Relaxed structures from a DFT study of the etch step (*N)SiF3 + SF4(g) → *N(SF3) + SiF4(g) (SF4 breaking the last Si-N back bond; once the site has reacted with 2 HF; the site also has a dative bond) on β-Si3N4(0001) with 6.0 NH2 and 6.0 NH per nm²

They can include metastable forms, forms that only their symmetry keeps from distorting, and reference structures, such as a clean host or a free molecule. Many lattices were held, and may come from another functional. Learned potentials proposed many of the starting structures, and made any amorphous part.

A slab (7 F, 45 H, 68 N, 1 S and 45 Si atoms), relaxed in r2SCAN+rVV10 with the first 60 atoms held:
166
Lattice="13.1581 0 0 -6.5791 11.3953 0 0 0 25" pbc="T T F"
H 10.91 0.98 6
H 6.86 1.36 6
H 1.97 1.46 6
H 4.33 4.77 6
H 0.28 5.16 6
H 8.55 5.26 6
H -2.25 8.57 6
H 6.86 8.96 6
H 1.97 9.06 6
H 4.55 1.87 6.36
H -0.66 2.73 6.36
H 9.27 3 6.36
H -2.03 5.66 6.36
H 5.92 6.52 6.36
H 2.69 6.8 6.36
H 4.55 9.46 6.36
H -0.66 10.32 6.36
H -3.89 10.6 6.36
N 8.77 0 7.2
Si 10.49 0.21 7.2
Si 7.73 1.38 7.2
Si 1.52 2.21 7.2
N -0.2 2.39 7.2
N 4.61 2.43 7.2
N 8.75 2.78 7.2
N 2.19 3.8 7.2
Si 3.91 4.01 7.2
Si 1.15 5.18 7.2
Si 8.1 6.01 7.2
N -1.97 6.22 7.2
N 6.38 6.19 7.2
N 2.17 6.58 7.2
N 8.768 7.6 7.2
Si -2.67 7.81 7.2
Si 7.73 8.98 7.2
Si 1.52 9.8 7.2
N -0.2 9.99 7.2
N 4.61 10.02 7.2
N -4.41 10.38 7.2
N 4.39 0 8.65
N 10.98 1.02 8.65
N 1.97 1.37 8.65
N 6.78 1.41 8.65
Si 5.06 1.59 8.65
Si -1.15 2.42 8.65
Si 9.25 3.59 8.65
N -2.19 3.8 8.65
N 4.41 4.82 8.65
N 0.2 5.2 8.65
N 8.55 5.17 8.65
Si -1.52 5.39 8.65
Si 5.43 6.22 8.65
Si 2.67 7.38 8.65
N 4.39 7.6 8.65
N -2.17 8.62 8.65
N 1.97 8.97 8.65
N 6.78 9 8.65
Si 5.06 9.19 8.65
Si -1.15 10.02 8.65
Si -3.91 11.18 8.65
N 8.769 0.013 10.125
Si 10.49 0.208 10.105
Si 7.738 1.402 10.103
Si 1.492 2.204 10.099
N -0.227 2.397 10.102
N 4.628 2.418 10.091
N 8.759 2.801 10.099
Si 3.912 3.994 10.092
Si 1.154 5.184 10.121
Si 8.088 6 10.106
N -1.939 6.212 10.102
N 6.362 6.192 10.095
N 2.178 6.588 10.097
N 8.775 7.587 10.13
Si -2.661 7.792 10.103
Si 7.74 8.977 10.1
Si 1.509 9.82 10.096
N -0.217 9.986 10.095
N 4.615 10.017 10.092
N -4.386 10.366 10.092
N 2.196 3.794 10.18
N 1.997 1.322 11.46
Si 5.071 1.561 11.534
N 4.405 4.823 11.543
Si 2.661 7.426 11.539
N 1.97 9.001 11.543
N 10.984 1.004 11.56
N 6.788 1.426 11.555
Si -1.161 2.406 11.583
Si 9.248 3.602 11.568
N 0.239 5.184 11.595
N 8.52 5.171 11.564
Si -1.491 5.377 11.568
Si 5.421 6.236 11.55
N 4.383 7.613 11.645
N -2.179 8.6 11.555
N 6.797 9.028 11.554
Si 5.076 9.204 11.556
Si -1.151 9.984 11.56
Si -3.899 11.165 11.557
N -2.189 3.799 11.661
N -2.179 11.371 11.663
H 2.144 1.936 12.256
N 4.495 2.439 12.89
N 8.741 2.723 12.946
N 6.403 6.225 12.943
N -2.057 6.254 12.918
N 2.121 6.586 12.912
N -0.152 9.98 12.942
N 4.568 10.069 12.936
Si 10.469 0.241 13.033
Si 7.711 1.359 13.024
N -0.223 2.392 12.989
Si 3.941 4.038 12.978
Si 8.103 6.016 13.021
Si -2.702 7.828 13.017
Si 7.707 8.983 13.03
Si 1.543 9.804 13.019
N -4.419 10.361 12.987
Si 1.125 5.207 13.104
N 8.762 0 13.172
H 0.46 1.687 13.207
N 8.75 7.613 13.175
H 4.14 1.816 13.608
H 9.503 2.654 13.626
N 2.312 4.009 13.59
H -2.481 5.618 13.595
H 6.098 6.941 13.607
H -3.624 10.235 13.621
H -0.498 10.657 13.624
H -0.347 3.086 13.712
H 2.669 6.837 13.726
H 4.229 9.43 13.653
N 6.693 1.261 14.409
N 8.67 5.188 14.423
N 0.077 5.276 14.439
H -0.681 5.939 14.444
N -2.269 8.734 14.414
N 6.676 8.862 14.413
N 2.083 8.977 14.448
N 10.837 1.117 14.47
H 8.413 4.219 14.547
H 5.965 1.932 14.597
N 4.504 4.64 14.553
H -1.3 8.967 14.573
H 6.102 9.669 14.622
H 11.791 1.364 14.685
H 4.462 5.648 14.671
H 1.56 8.159 14.734
H 5.432 4.351 14.852
H 7.177 8.58 15.246
H 2.197 9.596 15.242
H 10.355 0.785 15.295
H 7.109 0.92 15.264
Si 2.692 3.846 15.278
H 0.216 4.786 15.307
H 8.635 5.706 15.29
H -2.745 8.502 15.274
F 3.614 2.605 15.757
F 1.315 3.156 15.829
S 2.192 0.186 16.105
F 0.511 0.293 16.061
F 2.654 5.101 16.273
F -2.747 11.321 16.336
F -4.583 10.066 16.491
F 2.14 0.816 17.527

A slab (7 F, 45 H, 68 N, 1 S and 45 Si atoms), relaxed in r2SCAN+rVV10 with the first 60 atoms held:
166
Lattice="13.1581 0 0 -6.5791 11.3953 0 0 0 25" pbc="T T F"
H 10.91 0.98 6
H 6.86 1.36 6
H 1.97 1.46 6
H 4.33 4.77 6
H 0.28 5.16 6
H 8.55 5.26 6
H -2.25 8.57 6
H 6.86 8.96 6
H 1.97 9.06 6
H 4.55 1.87 6.36
H -0.66 2.73 6.36
H 9.27 3 6.36
H -2.03 5.66 6.36
H 5.92 6.52 6.36
H 2.69 6.8 6.36
H 4.55 9.46 6.36
H -0.66 10.32 6.36
H -3.89 10.6 6.36
N 8.77 0 7.2
Si 10.49 0.21 7.2
Si 7.73 1.38 7.2
Si 1.52 2.21 7.2
N -0.2 2.39 7.2
N 4.61 2.43 7.2
N 8.75 2.78 7.2
N 2.19 3.8 7.2
Si 3.91 4.01 7.2
Si 1.15 5.18 7.2
Si 8.1 6.01 7.2
N -1.97 6.22 7.2
N 6.38 6.19 7.2
N 2.17 6.58 7.2
N 8.768 7.6 7.2
Si -2.67 7.81 7.2
Si 7.73 8.98 7.2
Si 1.52 9.8 7.2
N -0.2 9.99 7.2
N 4.61 10.02 7.2
N -4.41 10.38 7.2
N 4.39 0 8.65
N 10.98 1.02 8.65
N 1.97 1.37 8.65
N 6.78 1.41 8.65
Si 5.06 1.59 8.65
Si -1.15 2.42 8.65
Si 9.25 3.59 8.65
N -2.19 3.8 8.65
N 4.41 4.82 8.65
N 0.2 5.2 8.65
N 8.55 5.17 8.65
Si -1.52 5.39 8.65
Si 5.43 6.22 8.65
Si 2.67 7.38 8.65
N 4.39 7.6 8.65
N -2.17 8.62 8.65
N 1.97 8.97 8.65
N 6.78 9 8.65
Si 5.06 9.19 8.65
Si -1.15 10.02 8.65
Si -3.91 11.18 8.65
N 8.768 0.009 10.135
Si 10.49 0.207 10.105
Si 7.736 1.399 10.104
Si 1.495 2.212 10.093
N -0.226 2.412 10.097
N 4.628 2.421 10.088
N 8.757 2.801 10.1
Si 3.918 3.998 10.114
Si 1.152 5.188 10.129
Si 8.089 5.999 10.104
N -1.936 6.214 10.101
N 6.361 6.184 10.093
N 2.18 6.586 10.092
N 8.775 7.583 10.129
Si -2.661 7.794 10.103
Si 7.741 8.975 10.101
Si 1.509 9.81 10.103
N -0.215 9.986 10.092
N 4.619 10.021 10.089
N -4.38 10.356 10.083
N 2.2 3.803 10.192
N 1.984 1.314 11.438
Si 5.065 1.552 11.521
Si 5.418 6.248 11.538
Si 2.674 7.414 11.538
Si 5.087 9.207 11.55
Si -3.902 11.163 11.542
N 10.993 1.005 11.56
N 6.783 1.437 11.559
Si -1.171 2.42 11.563
Si 9.242 3.604 11.568
N -2.198 3.809 11.65
N 4.438 4.795 11.601
N 0.241 5.199 11.616
N 8.512 5.173 11.567
Si -1.494 5.386 11.571
N 4.391 7.619 11.61
N -2.175 8.6 11.552
N 1.957 8.979 11.553
N 6.805 9.03 11.556
Si -1.151 9.984 11.555
N -2.182 11.367 11.642
H 1.999 1.885 12.272
N 4.44 2.382 12.891
N -0.188 2.476 12.95
N 8.745 2.719 12.946
N -2.076 6.26 12.911
N 6.421 6.295 12.931
N 2.243 6.491 12.892
N -0.15 9.987 12.931
N 4.568 10.058 12.933
Si 10.471 0.228 13.025
Si 7.711 1.353 13.024
Si 8.135 6.047 13.016
Si -2.695 7.848 13.024
Si 7.716 9.009 13.044
Si 1.542 9.798 13.029
N -4.433 10.383 12.963
Si 3.982 4.009 13.061
Si 1.144 5.211 13.124
N 8.766 0 13.173
H 0.298 1.646 13.25
N -4.398 7.638 13.173
H 3.934 1.706 13.449
H 6.13 7.068 13.547
H 9.507 2.661 13.625
H -2.439 5.634 13.63
H 4.187 9.413 13.627
H -0.506 10.63 13.637
H -0.535 3.025 13.727
N 2.341 3.984 13.712
H 2.901 6.636 13.658
H -3.736 10.401 13.706
H 5.755 5.224 13.869
H -0.599 6.146 14.313
N 6.688 1.267 14.403
F 2.036 1.603 14.43
N 5.068 4.577 14.41
N 8.622 5.195 14.424
N 0.074 5.401 14.438
N -2.235 8.72 14.431
N 6.711 8.881 14.421
N 2.095 8.987 14.43
N 10.861 1.107 14.461
H 5.826 1.78 14.48
H 8.387 4.216 14.505
H -1.255 8.893 14.607
H 6.028 9.591 14.632
H 11.819 1.282 14.725
H 5.61 3.763 14.697
H 1.834 8.039 14.653
F 4.204 6.776 14.909
S 2.484 2.978 15.158
H 10.329 0.815 15.271
H 7.09 1.049 15.303
H 8.506 5.68 15.305
H -2.728 8.474 15.279
H 7.087 8.46 15.259
H 2.242 9.536 15.264
H 0.483 5.421 15.361
F 1.069 3.39 15.672
Si 4.618 5.507 15.932
F 3.097 5.463 16.48
F 2.547 2.006 16.598
F 5.763 6.418 16.599
F 5.049 4.187 16.811

A slab (7 F, 45 H, 68 N, 1 S and 45 Si atoms), relaxed in r2SCAN+rVV10 with the first 60 atoms held:
166
Lattice="13.1581 0 0 -6.5791 11.3953 0 0 0 25" pbc="T T F"
H 10.91 0.98 6
H 6.86 1.36 6
H 1.97 1.46 6
H 4.33 4.77 6
H 0.28 5.16 6
H 8.55 5.26 6
H -2.25 8.57 6
H 6.86 8.96 6
H 1.97 9.06 6
H 4.55 1.87 6.36
H -0.66 2.73 6.36
H 9.27 3 6.36
H -2.03 5.66 6.36
H 5.92 6.52 6.36
H 2.69 6.8 6.36
H 4.55 9.46 6.36
H -0.66 10.32 6.36
H -3.89 10.6 6.36
N 8.77 0 7.2
Si 10.49 0.21 7.2
Si 7.73 1.38 7.2
Si 1.52 2.21 7.2
N -0.2 2.39 7.2
N 4.61 2.43 7.2
N 8.75 2.78 7.2
N 2.19 3.8 7.2
Si 3.91 4.01 7.2
Si 1.15 5.18 7.2
Si 8.1 6.01 7.2
N -1.97 6.22 7.2
N 6.38 6.19 7.2
N 2.17 6.58 7.2
N 8.768 7.6 7.2
Si -2.67 7.81 7.2
Si 7.73 8.98 7.2
Si 1.52 9.8 7.2
N -0.2 9.99 7.2
N 4.61 10.02 7.2
N -4.41 10.38 7.2
N 4.39 0 8.65
N 10.98 1.02 8.65
N 1.97 1.37 8.65
N 6.78 1.41 8.65
Si 5.06 1.59 8.65
Si -1.15 2.42 8.65
Si 9.25 3.59 8.65
N -2.19 3.8 8.65
N 4.41 4.82 8.65
N 0.2 5.2 8.65
N 8.55 5.17 8.65
Si -1.52 5.39 8.65
Si 5.43 6.22 8.65
Si 2.67 7.38 8.65
N 4.39 7.6 8.65
N -2.17 8.62 8.65
N 1.97 8.97 8.65
N 6.78 9 8.65
Si 5.06 9.19 8.65
Si -1.15 10.02 8.65
Si -3.91 11.18 8.65
N 8.771 0.002 10.133
Si 10.492 0.202 10.104
Si 7.74 1.393 10.101
Si 1.496 2.212 10.093
N -0.226 2.407 10.097
N 4.635 2.426 10.094
N 8.758 2.797 10.097
Si 3.918 4.001 10.115
Si 1.152 5.186 10.124
Si 8.089 6 10.103
N -1.939 6.216 10.099
N 6.361 6.181 10.093
N 2.18 6.583 10.091
N 8.775 7.586 10.129
Si -2.661 7.797 10.103
Si 7.742 8.978 10.102
Si 1.509 9.806 10.104
N -0.214 9.989 10.092
N 4.62 10.016 10.093
N -4.38 10.363 10.088
N 2.199 3.803 10.189
N 1.996 1.327 11.442
Si 5.08 1.571 11.534
Si 5.425 6.24 11.546
Si 2.674 7.404 11.538
Si -3.894 11.175 11.545
N 10.994 0.997 11.561
N 6.796 1.425 11.557
Si -1.175 2.417 11.56
Si 9.241 3.602 11.563
N 10.958 3.806 11.645
N 4.425 4.804 11.6
N 0.232 5.193 11.603
N 8.522 5.173 11.561
Si -1.5 5.384 11.565
N 4.391 7.612 11.617
N -2.172 8.607 11.55
N 1.954 8.969 11.555
N 6.806 9.027 11.559
Si 5.088 9.198 11.552
Si -1.153 9.996 11.554
N -2.175 11.386 11.652
H 2.08 1.916 12.26
N 4.516 2.434 12.914
N -0.203 2.477 12.948
N 8.749 2.716 12.942
N -2.064 6.262 12.91
N 6.437 6.284 12.924
N 2.23 6.462 12.884
N -0.153 9.994 12.929
N 4.574 10.047 12.94
Si 10.478 0.218 13.027
Si 7.727 1.345 13.019
Si 8.141 6.043 13.012
Si -2.686 7.849 13.022
Si 7.729 9.006 13.037
Si 1.535 9.793 13.028
N -4.421 10.378 12.955
Si 3.975 4.043 13.074
Si 1.122 5.181 13.109
H 0.331 1.67 13.224
N -4.387 7.634 13.172
N 2.195 11.382 13.173
H 4.185 1.751 13.588
H 9.506 2.671 13.627
H -2.448 5.637 13.621
H 6.144 7.042 13.551
H 4.209 9.4 13.639
H -0.511 10.636 13.635
H -0.553 3.011 13.733
N 2.298 3.923 13.654
H 2.841 6.671 13.666
H -3.733 10.41 13.705
H 5.728 5.137 14.054
H -0.608 6.111 14.34
N 6.719 1.247 14.417
F 1.977 1.534 14.396
N 8.653 5.193 14.417
N 0.073 5.37 14.438
N -2.224 8.718 14.432
N 6.744 8.895 14.438
N 2.045 8.963 14.434
N 10.867 1.095 14.465
H 8.383 4.222 14.503
N 4.882 4.711 14.5
H 6.042 1.967 14.605
H -1.246 8.9 14.602
H 6.072 9.622 14.633
H 11.827 1.273 14.719
H 1.674 8.056 14.671
F 4.322 7.11 14.781
H 5.221 3.898 15.013
S 2.487 2.914 15.053
H 10.345 0.791 15.277
H 7.173 0.942 15.268
H 8.518 5.684 15.292
H -2.709 8.461 15.281
H 7.217 8.602 15.283
H 2.267 9.497 15.262
H 0.463 5.326 15.367
F 1.106 3.332 15.659
Si 4.477 6.03 15.963
F 3.174 5.157 16.321
F 2.647 1.966 16.545
F 5.931 5.611 16.5
F 4.218 7.117 17.132

A slab (7 F, 45 H, 68 N, 1 S and 45 Si atoms), relaxed in r2SCAN+rVV10 with the first 60 atoms held:
166
Lattice="13.1581 0 0 -6.5791 11.3953 0 0 0 25" pbc="T T F"
H 10.91 0.98 6
H 6.86 1.36 6
H 1.97 1.46 6
H 4.33 4.77 6
H 0.28 5.16 6
H 8.55 5.26 6
H -2.25 8.57 6
H 6.86 8.96 6
H 1.97 9.06 6
H 4.55 1.87 6.36
H -0.66 2.73 6.36
H 9.27 3 6.36
H -2.03 5.66 6.36
H 5.92 6.52 6.36
H 2.69 6.8 6.36
H 4.55 9.46 6.36
H -0.66 10.32 6.36
H -3.89 10.6 6.36
N 8.77 0 7.2
Si 10.49 0.21 7.2
Si 7.73 1.38 7.2
Si 1.52 2.21 7.2
N -0.2 2.39 7.2
N 4.61 2.43 7.2
N 8.75 2.78 7.2
N 2.19 3.8 7.2
Si 3.91 4.01 7.2
Si 1.15 5.18 7.2
Si 8.1 6.01 7.2
N -1.97 6.22 7.2
N 6.38 6.19 7.2
N 2.17 6.58 7.2
N 8.768 7.6 7.2
Si -2.67 7.81 7.2
Si 7.73 8.98 7.2
Si 1.52 9.8 7.2
N -0.2 9.99 7.2
N 4.61 10.02 7.2
N -4.41 10.38 7.2
N 4.39 0 8.65
N 10.98 1.02 8.65
N 1.97 1.37 8.65
N 6.78 1.41 8.65
Si 5.06 1.59 8.65
Si -1.15 2.42 8.65
Si 9.25 3.59 8.65
N -2.19 3.8 8.65
N 4.41 4.82 8.65
N 0.2 5.2 8.65
N 8.55 5.17 8.65
Si -1.52 5.39 8.65
Si 5.43 6.22 8.65
Si 2.67 7.38 8.65
N 4.39 7.6 8.65
N -2.17 8.62 8.65
N 1.97 8.97 8.65
N 6.78 9 8.65
Si 5.06 9.19 8.65
Si -1.15 10.02 8.65
Si -3.91 11.18 8.65
N 8.771 0 10.137
Si 10.492 0.202 10.104
Si 7.74 1.393 10.102
Si 1.497 2.212 10.095
N -0.226 2.404 10.096
N 4.634 2.425 10.093
N 8.758 2.797 10.097
Si 3.919 4 10.118
Si 1.154 5.187 10.121
Si 8.087 6.002 10.103
N -1.94 6.218 10.095
N 6.36 6.184 10.092
N 2.182 6.585 10.093
N 8.775 7.588 10.132
Si -2.661 7.798 10.103
Si 7.741 8.98 10.101
Si 1.509 9.803 10.104
N -0.213 9.985 10.094
N 4.618 10.015 10.093
N -4.381 10.364 10.088
N 2.198 3.802 10.188
N 2 1.328 11.445
Si 5.077 1.572 11.536
Si 2.68 7.395 11.545
Si -3.891 11.174 11.544
N 10.988 1.002 11.56
N 6.796 1.422 11.557
Si -1.174 2.418 11.559
Si 9.242 3.607 11.56
N -2.199 3.808 11.641
N 4.42 4.805 11.594
N 0.232 5.206 11.598
N 8.521 5.177 11.56
Si -1.502 5.387 11.559
Si 5.426 6.232 11.551
N 4.392 7.61 11.632
N -2.169 8.607 11.552
N 1.952 8.961 11.558
N 6.804 9.034 11.556
Si 5.086 9.198 11.553
Si -1.15 9.996 11.557
N -2.172 11.382 11.651
H 2.157 1.928 12.245
N 4.508 2.436 12.9
N -0.204 2.481 12.944
N 8.755 2.72 12.939
N -2.076 6.262 12.902
N 6.44 6.29 12.914
N 2.243 6.452 12.901
N -0.149 10 12.939
N 4.565 10.055 12.934
Si 10.473 0.226 13.026
Si 7.724 1.358 13.02
Si 8.129 6.045 13.012
Si -2.692 7.851 13.02
Si 7.725 9.006 13.032
Si 1.542 9.794 13.021
N -4.419 10.373 12.952
Si 4.03 4.061 13.099
Si 1.118 5.175 13.101
H 0.376 1.7 13.202
N -4.39 7.635 13.183
N 2.188 11.386 13.186
H 4.3 1.781 13.646
H 9.51 2.677 13.625
H -2.473 5.631 13.6
H 2.935 6.527 13.642
H 6.113 6.992 13.583
H 4.204 9.416 13.643
H -0.507 10.659 13.629
H -0.537 3.022 13.73
N 2.294 3.917 13.659
H -3.738 10.416 13.706
H 5.698 5.116 14.341
H -0.643 6.095 14.276
N 6.712 1.308 14.422
F 1.976 1.54 14.434
N 8.656 5.197 14.415
N 0.039 5.358 14.408
N -2.22 8.715 14.43
N 2.081 8.933 14.423
N 6.726 8.917 14.427
N 10.871 1.1 14.463
H 8.379 4.233 14.537
N 4.734 4.828 14.486
H 6.137 2.116 14.615
H 1.686 8.011 14.563
H -1.242 8.904 14.59
H 6.087 9.676 14.612
H 11.835 1.292 14.695
S 2.454 2.961 15.035
H 10.373 0.774 15.282
H 7.182 1.008 15.267
H 4.666 4.25 15.317
H 0.414 5.347 15.341
H 8.64 5.712 15.284
H -2.7 8.463 15.283
H 7.202 8.633 15.273
H 2.022 9.474 15.278
F 1.053 3.345 15.638
F 4.685 7.509 16.009
F 2.51 6.1 16.153
F 2.63 2.047 16.604
Si 3.806 6.576 16.895
F 4.628 5.352 17.414
F 3.334 7.407 18.136

A slab (7 F, 45 H, 68 N, 1 S and 45 Si atoms), relaxed in r2SCAN+rVV10 with the first 60 atoms held:
166
Lattice="13.1581 0 0 -6.5791 11.3953 0 0 0 25" pbc="T T F"
H 10.91 0.98 6
H 6.86 1.36 6
H 1.97 1.46 6
H 4.33 4.77 6
H 0.28 5.16 6
H 8.55 5.26 6
H -2.25 8.57 6
H 6.86 8.96 6
H 1.97 9.06 6
H 4.55 1.87 6.36
H -0.66 2.73 6.36
H 9.27 3 6.36
H -2.03 5.66 6.36
H 5.92 6.52 6.36
H 2.69 6.8 6.36
H 4.55 9.46 6.36
H -0.66 10.32 6.36
H -3.89 10.6 6.36
N 8.77 0 7.2
Si 10.49 0.21 7.2
Si 7.73 1.38 7.2
Si 1.52 2.21 7.2
N -0.2 2.39 7.2
N 4.61 2.43 7.2
N 8.75 2.78 7.2
N 2.19 3.8 7.2
Si 3.91 4.01 7.2
Si 1.15 5.18 7.2
Si 8.1 6.01 7.2
N -1.97 6.22 7.2
N 6.38 6.19 7.2
N 2.17 6.58 7.2
N 8.768 7.6 7.2
Si -2.67 7.81 7.2
Si 7.73 8.98 7.2
Si 1.52 9.8 7.2
N -0.2 9.99 7.2
N 4.61 10.02 7.2
N -4.41 10.38 7.2
N 4.39 0 8.65
N 10.98 1.02 8.65
N 1.97 1.37 8.65
N 6.78 1.41 8.65
Si 5.06 1.59 8.65
Si -1.15 2.42 8.65
Si 9.25 3.59 8.65
N -2.19 3.8 8.65
N 4.41 4.82 8.65
N 0.2 5.2 8.65
N 8.55 5.17 8.65
Si -1.52 5.39 8.65
Si 5.43 6.22 8.65
Si 2.67 7.38 8.65
N 4.39 7.6 8.65
N -2.17 8.62 8.65
N 1.97 8.97 8.65
N 6.78 9 8.65
Si 5.06 9.19 8.65
Si -1.15 10.02 8.65
Si -3.91 11.18 8.65
N 8.767 0.006 10.114
Si 10.485 0.204 10.101
Si 7.737 1.398 10.102
Si 1.509 2.213 10.096
N -0.218 2.4 10.094
N 4.634 2.414 10.099
N 8.758 2.801 10.097
Si 3.927 3.994 10.118
Si 1.164 5.185 10.096
Si 8.089 6.006 10.101
N -1.947 6.216 10.1
N 6.36 6.181 10.097
N 2.176 6.593 10.099
N -4.381 7.593 10.124
Si -2.661 7.799 10.106
Si 7.741 8.979 10.104
Si 1.508 9.815 10.09
N -0.214 9.982 10.096
N 4.617 10.012 10.103
N -4.391 10.374 10.096
N 2.201 3.803 10.163
N 10.957 1.022 11.548
N 2.018 1.348 11.463
Si -1.175 2.41 11.541
Si 2.671 7.419 11.547
N 1.976 8.993 11.54
N 6.801 1.422 11.557
Si 5.082 1.566 11.555
Si 9.247 3.609 11.558
N 4.403 4.794 11.589
N 0.227 5.199 11.557
N 8.548 5.187 11.553
Si -1.501 5.39 11.564
Si 5.417 6.203 11.557
N 4.388 7.594 11.647
N -2.159 8.592 11.561
N 6.81 9.005 11.566
Si 5.09 9.184 11.558
Si -1.144 9.986 11.566
Si -3.889 11.181 11.555
N -2.191 3.808 11.655
N -2.169 11.37 11.659
H 2.242 1.977 12.232
N -0.206 2.439 12.944
N 4.541 2.418 12.928
N 8.742 2.746 12.942
N 6.455 6.249 12.908
N 2.153 6.562 12.95
N -0.134 9.973 12.949
N 4.605 10.075 12.933
Si 10.489 0.234 13.028
Si 7.72 1.377 13.029
Si 1.181 5.154 12.981
Si 8.141 6.028 13.011
N -1.977 6.254 12.959
Si -2.651 7.832 13.042
Si 7.754 8.98 13.029
Si 1.557 9.845 12.988
N -4.433 10.383 12.968
N 8.785 0.021 13.138
H 0.433 1.661 13.058
Si 3.98 4.014 13.092
N -4.361 7.611 13.166
N 2.281 3.922 13.453
H -2.423 5.639 13.64
H 2.955 6.443 13.574
H 4.212 1.807 13.67
H 9.473 2.738 13.652
H 6.015 6.752 13.672
H -3.724 10.398 13.701
H -0.502 10.608 13.658
H -0.781 2.526 13.771
H 4.984 9.65 13.776
N 6.753 1.286 14.438
N 4.59 4.896 14.444
N 8.682 5.202 14.426
H 1.783 7.993 14.368
N -2.245 8.73 14.446
N 10.885 1.045 14.502
H -0.637 4.648 14.503
N 0.325 4.966 14.539
H 5.593 4.954 14.548
N 2.031 8.98 14.452
N 6.776 8.99 14.477
H 8.356 4.261 14.596
H 3.039 9.015 14.587
H 6.092 2.016 14.66
H -1.274 8.857 14.689
H 11.827 1.064 14.87
H 6.703 9.904 14.911
Si 1.723 3.529 15.054
H 0.343 5.788 15.142
H 10.239 0.812 15.25
H 7.1 8.341 15.184
H 7.196 0.907 15.265
F 2.84 2.357 15.34
H 4.148 4.704 15.335
H 8.712 5.748 15.276
H -2.778 8.487 15.271
F 0.492 2.621 15.568
F 0.125 10.024 15.941
F 2.206 4.514 16.233
F 0.497 7.874 16.502
S 1.385 9.346 16.622
F 2.076 10.928 16.599
F 0.775 9.614 18.082

A slab (7 F, 45 H, 68 N, 1 S and 45 Si atoms), relaxed in r2SCAN+rVV10 with the first 60 atoms held:
166
Lattice="13.1581 0 0 -6.5791 11.3953 0 0 0 25" pbc="T T F"
H 10.91 0.98 6
H 6.86 1.36 6
H 1.97 1.46 6
H 4.33 4.77 6
H 0.28 5.16 6
H 8.55 5.26 6
H -2.25 8.57 6
H 6.86 8.96 6
H 1.97 9.06 6
H 4.55 1.87 6.36
H -0.66 2.73 6.36
H 9.27 3 6.36
H -2.03 5.66 6.36
H 5.92 6.52 6.36
H 2.69 6.8 6.36
H 4.55 9.46 6.36
H -0.66 10.32 6.36
H -3.89 10.6 6.36
N 8.77 0 7.2
Si 10.49 0.21 7.2
Si 7.73 1.38 7.2
Si 1.52 2.21 7.2
N -0.2 2.39 7.2
N 4.61 2.43 7.2
N 8.75 2.78 7.2
N 2.19 3.8 7.2
Si 3.91 4.01 7.2
Si 1.15 5.18 7.2
Si 8.1 6.01 7.2
N -1.97 6.22 7.2
N 6.38 6.19 7.2
N 2.17 6.58 7.2
N 8.768 7.6 7.2
Si -2.67 7.81 7.2
Si 7.73 8.98 7.2
Si 1.52 9.8 7.2
N -0.2 9.99 7.2
N 4.61 10.02 7.2
N -4.41 10.38 7.2
N 4.39 0 8.65
N 10.98 1.02 8.65
N 1.97 1.37 8.65
N 6.78 1.41 8.65
Si 5.06 1.59 8.65
Si -1.15 2.42 8.65
Si 9.25 3.59 8.65
N -2.19 3.8 8.65
N 4.41 4.82 8.65
N 0.2 5.2 8.65
N 8.55 5.17 8.65
Si -1.52 5.39 8.65
Si 5.43 6.22 8.65
Si 2.67 7.38 8.65
N 4.39 7.6 8.65
N -2.17 8.62 8.65
N 1.97 8.97 8.65
N 6.78 9 8.65
Si 5.06 9.19 8.65
Si -1.15 10.02 8.65
Si -3.91 11.18 8.65
N 8.769 0.002 10.126
Si 10.488 0.198 10.1
Si 7.739 1.394 10.101
Si 1.501 2.214 10.096
N -0.223 2.396 10.092
N 4.632 2.424 10.09
N 8.757 2.798 10.096
Si 3.918 4.001 10.116
Si 1.157 5.189 10.12
Si 8.085 6.002 10.103
N -1.938 6.217 10.099
N 6.36 6.182 10.094
N 2.177 6.592 10.095
N -4.381 7.59 10.134
Si -2.66 7.798 10.103
Si 7.74 8.98 10.105
Si 1.508 9.808 10.101
N -0.215 9.985 10.095
N 4.622 10.014 10.094
N -4.381 10.368 10.098
N 2.195 3.804 10.177
N 2.016 1.344 11.455
Si 5.078 1.584 11.541
Si -1.175 2.401 11.547
Si 2.678 7.414 11.542
N 10.976 0.998 11.552
N 6.797 1.422 11.554
Si 9.243 3.604 11.559
N -2.193 3.797 11.639
N 4.399 4.811 11.583
N 0.235 5.21 11.602
N 8.535 5.181 11.559
Si -1.498 5.373 11.556
Si 5.417 6.222 11.554
N 4.393 7.611 11.634
N -2.161 8.605 11.56
N 1.954 8.977 11.554
N 6.807 9.02 11.562
Si 5.088 9.197 11.557
Si -1.145 10.005 11.56
Si -3.887 11.184 11.552
N -2.169 11.387 11.658
H 2.195 1.968 12.236
N -0.196 2.44 12.922
N 4.527 2.458 12.896
N 8.749 2.732 12.943
N -2.071 6.226 12.92
N 6.446 6.274 12.908
N 2.221 6.519 12.919
N -0.151 9.996 12.947
N 4.568 10.06 12.937
Si 10.468 0.231 13.025
Si 7.717 1.368 13.022
Si 8.127 6.041 13.009
Si -2.684 7.823 13.004
Si 7.723 8.999 13.042
Si 1.547 9.802 13.025
N -4.437 10.381 12.955
Si 3.986 4.059 13.091
Si 1.151 5.198 13.084
N 8.76 0.003 13.176
H 0.358 1.633 13.166
N -4.376 7.634 13.189
H 9.509 2.673 13.623
N 2.279 3.927 13.575
H -2.565 5.599 13.561
H 2.987 6.505 13.592
H 6.097 6.934 13.605
H 4.177 9.428 13.638
H -0.496 10.662 13.637
H 4.336 1.841 13.676
H -0.561 2.926 13.728
H -3.966 10.635 13.817
H -0.738 5.788 14.307
N 6.701 1.324 14.42
N 4.619 4.89 14.447
N 8.674 5.205 14.418
N 2.114 8.965 14.424
N 10.861 1.111 14.459
H 8.397 4.239 14.532
H 5.599 5.116 14.504
N 0.117 5.262 14.459
H 1.813 8.005 14.523
N -2.061 8.543 14.488
H -1.043 8.597 14.451
N 6.734 8.913 14.451
H 6.08 9.672 14.588
H 11.82 1.282 14.722
H 6.165 2.15 14.655
Si 2.049 3.242 15.096
H 7.119 0.922 15.249
H 10.328 0.812 15.266
H 4.154 4.906 15.341
H 0.55 5.546 15.329
H 8.596 5.721 15.284
H -2.318 7.925 15.255
H 7.267 8.755 15.298
H 1.951 9.474 15.285
F 3.216 2.204 15.403
F 0.746 2.417 15.436
F -3.728 10.786 15.92
S -2.042 10.586 15.96
F -0.372 10.248 16.207
F 2.174 4.301 16.281
F -2.309 9.435 17.005
F 4.636 0.325 17.062
